LAK on r²SCAN geometries predicts that an In atom (bonded to 6 O; to 5 O without the defect; 2.88 Å from the defect) at interstitial H (charge -1; as a hydroxyl; nearest metals Ga at 2.4 Å, Zn at 2.6 Å, Ga at 2.6 Å, In at 2.7 Å and In at 2.9 Å) in a-InGaZnO₄ model prepared by cooling at 3 K/ps (remark: such values missed their lab check, which had only other elements; a learned potential made the glass; metals trap two of the electrons, and in HSE06 such forms are almost never as stable as charge +1; includes a lasting rearrangement of the glass; the sign means little, as η is near 1) has a ¹¹⁵In quadrupole coupling C_Q (eQV_zz/h) of 81 MHz.